melt-quenched amorphous Hf0.3333O0.6667, rhodium substitutional on hafnium (Rh_Hf) by HSE06 (remark: this method missed its lab check; a learned potential made the glass) -> standard deviation over sites of the vertical charge transition level above the VBM, charge -2 to -3 0.30 eV, standard deviation over sites of the vertical charge transition level above the VBM, charge -3 to -2 0.45 eV